DFT results

CsNaSn2Se5 (P-1)
functional: r²SCAN+rVV10
magnetization M: 0.00 μ_B/atom

TiCsI₃ (P6₃/mmc, #194)
functional: DFT-r2SCAN
magnetization M: 0.00 μ_B/atom

SrNbO3 (Pnma)
functional: DFT-r2SCAN
magnetization M: 0.00 μ_B/atom

BaCaSi2O6 (P4/mmm)
functional: DFT-r2SCAN
magnetization M: 0.00 μ_B/atom

ZnKSb (P6₃/mmc, #194)
functional: DFT-r2SCAN
magnetization M: 0.00 μ_B/atom

dicesium pentafluoroaluminate (Cs₂AlF₅) (P4/mmm, #123)
functional: DFT-PBE
magnetization M: 0.00 μ_B/atom

BiInAu₂Y₂ (I4̄2d, #122)
functional: DFT-PBE
magnetization M: 0.00 μ_B/atom

ZnF2 (Pa-3)
functional: DFT-r2SCAN
magnetization M: 0.00 μ_B/atom

OsTa₃ (Pm3̄n, #223)
functional: DFT-PBE
magnetization M: 0.00 μ_B/atom

Be₂KF₅ (I4̄2m, #121)
functional: r²SCAN+rVV10
magnetization M: 0.00 μ_B/atom

RbFeF4 (P4/mmm)
functional: DFT-r2SCAN
magnetization M: 0.00 μ_B/atom

Cs4Cu2Cd5Se8 (P-42m)
functional: r²SCAN+rVV10
magnetization M: 0.00 μ_B/atom

MnCuO₂ (C2/c, #15)
functional: r²SCAN+U
magnetization M: 0.00 μ_B/atom

In₂PdYb (Cmcm, #63)
functional: DFT-r2SCAN
magnetization M: 0.00 μ_B/atom

NiGeSe (Pca21)
functional: DFT-r2SCAN
magnetization M: 0.00 μ_B/atom

In₃CuPtMg (C2, #5)
functional: DFT-PBE
magnetization M: 0.00 μ_B/atom

WLiRbO₄ (F4̄3m, #216)
functional: r²SCANh
magnetization M: 0.00 μ_B/atom

caesium sulphide (Cs₂S) (Pnma, #62)
functional: r²SCAN+rVV10
magnetization M: 0.00 μ_B/atom

Ga₂BiOF₇ (Imm2, #44)
functional: DFT-HSE06
magnetization M: 0.00 μ_B/atom

FeCoCa₂O₆ (I4/m, #87)
functional: r²SCAN+U
magnetization M: 0.70 μ_B/atom

SmKF₄ (Pnma, #62)
functional: r²SCAN0
remark: 4f moments left out
magnetization M: 0.00 μ_B/atom

NbLiB₃H (Cmcm, #63)
functional: DFT-r2SCAN
magnetization M: 0.00 μ_B/atom

Al₃Rh₃Ni (R3̄, #148)
functional: DFT-r2SCAN
magnetization M: 0.00 μ_B/atom

CsBa2I5 (P21/c)
functional: r²SCAN+rVV10
magnetization M: 0.00 μ_B/atom